Computed values

[RPBE on r2SCAN geometries] HfN (Fm-3m), dissolved Ga, rich limits set by the pure elements or spontaneous vacancies, ignoring other compounds (remark: not checked against measurements; this route is in doubt): Hf-rich equilibrium activation enthalpy of interstitial diffusion, with its most stable site as the zero of energy = 7.90 eV, N-rich equilibrium activation enthalpy of interstitial diffusion, with its most stable site as the zero of energy = 8.49 eV
[DFT-r2SCAN] NiSi2 (Fm-3m), dissolved Au, rich limits set by the pure elements or spontaneous vacancies, ignoring other compounds (remark: not checked against measurements): Ni-rich equilibrium activation enthalpy of interstitial diffusion, with its most stable site as the zero of energy = 5.96 eV, Si-rich equilibrium activation enthalpy of interstitial diffusion, with its most stable site as the zero of energy = 5.79 eV
[optB86b-vdW on r2SCAN geometries] TaN (P-62m), dissolved Fe, rich limits set by the pure elements or spontaneous vacancies, ignoring other compounds (remark: not checked against measurements; may not be converged with the cell's size; this route is in doubt): Ta-rich equilibrium activation enthalpy of interstitial diffusion, with its most stable site as the zero of energy = 4.97 eV, N-rich equilibrium activation enthalpy of interstitial diffusion, with its most stable site as the zero of energy = 7.65 eV
[DFT-r2SCAN] hexagonal NbSi2 (P6222, No. 180), Fe solute, chemical potentials bounded by the elemental phases or spontaneous vacancy formation, competing compounds not considered (remark: not checked against measurements): Nb-rich equilibrium activation enthalpy of interstitial diffusion, with its most stable site as the zero of energy = 3.26 eV, Si-rich equilibrium activation enthalpy of interstitial diffusion, with its most stable site as the zero of energy = 3.13 eV
[RPBE on r2SCAN geometries] orthorhombic ZrSi2 (Cmcm, No. 63), Ta solute, chemical potentials bounded by the elemental phases or spontaneous vacancy formation, competing compounds not considered (remark: not checked against measurements): Zr-rich equilibrium activation enthalpy of interstitial diffusion, with its most stable site as the zero of energy = 3.82 eV, Si-rich equilibrium activation enthalpy of interstitial diffusion, with its most stable site as the zero of energy = 5.22 eV
[DFT-r2SCAN] NbN (P-6m2), dissolved Ag, rich limits set by the pure elements or spontaneous vacancies, ignoring other compounds (remark: not checked against measurements; a lower, disordered structure isn't counted; this route is in doubt): Nb-rich equilibrium activation enthalpy of interstitial diffusion, with its most stable site as the zero of energy = 9.93 eV, N-rich equilibrium activation enthalpy of interstitial diffusion, with its most stable site as the zero of energy = 12.59 eV
[DFT-r2SCAN] hexagonal TaSi2 (P6222, No. 180), Be solute, chemical potentials bounded by the elemental phases or spontaneous vacancy formation, competing compounds not considered (remark: not checked against measurements): Ta-rich equilibrium activation enthalpy of interstitial diffusion, with its most stable site as the zero of energy = 3.80 eV, Si-rich equilibrium activation enthalpy of interstitial diffusion, with its most stable site as the zero of energy = 3.11 eV
[optB86b-vdW on r2SCAN geometries] cubic ZrN (Fm-3m, No. 225), Cd solute, chemical potentials bounded by the elemental phases or spontaneous vacancy formation, competing compounds not considered (remark: not checked against measurements): Zr-rich equilibrium activation enthalpy of interstitial diffusion, with its most stable site as the zero of energy = 9.06 eV, N-rich equilibrium activation enthalpy of interstitial diffusion, with its most stable site as the zero of energy = 11.88 eV
[DFT-r2SCAN] hexagonal VN (P-6m2, No. 187), Rh solute, chemical potentials bounded by the elemental phases or spontaneous vacancy formation, competing compounds not considered (remark: not checked against measurements): V-rich equilibrium activation enthalpy of interstitial diffusion, with its most stable site as the zero of energy = 8.67 eV, N-rich equilibrium activation enthalpy of interstitial diffusion, with its most stable site as the zero of energy = 11.38 eV
[PBEsol on r2SCAN geometries] hexagonal ZrB2 (P6/mmm, No. 191), Sb solute, chemical potentials bounded by the elemental phases or spontaneous vacancy formation, competing compounds not considered (remark: not checked against measurements; may not be converged with the cell's size; this route is in doubt): Zr-rich equilibrium activation enthalpy of interstitial diffusion, with its most stable site as the zero of energy = 10.25 eV, B-rich equilibrium activation enthalpy of interstitial diffusion, with its most stable site as the zero of energy = 11.86 eV
[RPBE on r2SCAN geometries] orthorhombic TiSi2 (Cmcm, No. 63), Cd solute, chemical potentials bounded by the elemental phases or spontaneous vacancy formation, competing compounds not considered (remark: not checked against measurements): Ti-rich equilibrium activation enthalpy of interstitial diffusion, with its most stable site as the zero of energy = 6.17 eV, Si-rich equilibrium activation enthalpy of interstitial diffusion, with its most stable site as the zero of energy = 5.48 eV
[optB86b-vdW on r2SCAN geometries] hexagonal Ti (P63/mmc, No. 194), Zn solute (remark: the same calculation in r2SCAN missed its lab check): equilibrium interstitial diffusion activation energy Q, measured from its lowest-energy site = 2.69 eV
[optB86b-vdW on r2SCAN geometries] Ta (Im-3m), dissolved Rh (remark: the same calculation in r2SCAN missed its lab check): equilibrium interstitial diffusion activation energy Q, measured from its lowest-energy site = 4.31 eV
[PBEsol on r2SCAN geometries] cubic ZrC (Fm-3m, No. 225), Ti solute, chemical potentials bounded by the elemental phases or spontaneous vacancy formation, competing compounds not considered (remark: not checked against measurements): Zr-rich equilibrium activation enthalpy of interstitial diffusion, with its most stable site as the zero of energy = 8.15 eV, C-rich equilibrium activation enthalpy of interstitial diffusion, with its most stable site as the zero of energy = 9.12 eV
[RPBE on r2SCAN geometries] IrSi (Pnma), dissolved In, rich limits set by the pure elements or spontaneous vacancies, ignoring other compounds (remark: not checked against measurements): Ir-rich equilibrium activation enthalpy of interstitial diffusion, with its most stable site as the zero of energy = 4.12 eV, Si-rich equilibrium activation enthalpy of interstitial diffusion, with its most stable site as the zero of energy = 4.27 eV
[PBEsol on r2SCAN geometries] trigonal V2N (P-31m, No. 162), Ge solute, chemical potentials bounded by the elemental phases or spontaneous vacancy formation, competing compounds not considered (remark: not checked against measurements): V-rich equilibrium activation enthalpy of interstitial diffusion, with its most stable site as the zero of energy = 3.39 eV, N-rich equilibrium activation enthalpy of interstitial diffusion, with its most stable site as the zero of energy = 4.95 eV
[PBEsol on r2SCAN geometries] orthorhombic MoN (Pnma, No. 62), Ta solute, chemical potentials bounded by the elemental phases or spontaneous vacancy formation, competing compounds not considered (remark: not checked against measurements; the perfect host can distort, which makes this less sure; this route is in doubt): Mo-rich equilibrium activation enthalpy of interstitial diffusion, with its most stable site as the zero of energy = 10.48 eV, N-rich equilibrium activation enthalpy of interstitial diffusion, with its most stable site as the zero of energy = 11.55 eV